Simulation summary

ordered Ge1.5Si1.5C in No. 25, pressurized to 1.5 GPa | LDA | atomic volume: 15.3 Å3/atom